We ran a fit to the RPA's screening (on r2SCAN's bands) on O$_{12}$Pb$_4$TiZr in Cmmm and found that its range-separation parameter of the model dielectric function is 1.35 Å⁻¹.
We ran a fit to the RPA's screening (on r2SCAN's bands) on Al$_2$GaN$_3$ in Cc and found that its range-separation parameter of the model dielectric function is 1.40 Å⁻¹.
When Ag$_2$Al$_2$SeTe$_3$ in C2 is calculated with a fit to the RPA's screening (on r2SCAN's bands), the range-separation parameter of the model dielectric function is 1.17 Å⁻¹.
We ran a fit to the RPA's screening (on r2SCAN's bands) on PbZrO$_3$ (PZO) in Pnma and found that its range-separation parameter of the model dielectric function is 1.37 Å⁻¹.
We ran a fit to the RPA's screening (on r2SCAN's bands) on B$_6$CuGe in Cmce and found that its range-separation parameter of the model dielectric function is 1.42 Å⁻¹.
We ran a fit to the RPA's screening (on r2SCAN's bands) on MgTe$_3$Zn$_2$ in I$\bar{4}$m2 and found that its range-separation parameter of the model dielectric function is 1.14 Å⁻¹.
We ran a fit to the RPA's screening (on r2SCAN's bands) on B$_6$N$_4$O$_3$ in P31m and found that its range-separation parameter of the model dielectric function is 1.38 Å⁻¹.
When AlP (aluminum phosphide) in P6cc is calculated with a fit to the RPA's screening (on r2SCAN's bands), the range-separation parameter of the model dielectric function is 1.11 Å⁻¹.
We ran a fit to the RPA's screening (on r2SCAN's bands) on Ga$_4$Li$_2$Mg$_5$Te$_{12}$ in I$\bar{4}$ and found that its range-separation parameter of the model dielectric function is 1.10 Å⁻¹.
We ran a fit to the RPA's screening (on r2SCAN's bands) on W3TeS5 in Cm and found that its range-separation parameter of the model dielectric function is 1.34 Å⁻¹.
We ran a fit to the RPA's screening (on r2SCAN's bands) on LiSrCdAsS in P-3m1 and found that its range-separation parameter of the model dielectric function is 1.20 Å⁻¹.
When Nb2O5 in Pmmn is calculated with a fit to the RPA's screening (on r2SCAN's bands), the range-separation parameter of the model dielectric function is 1.31 Å⁻¹.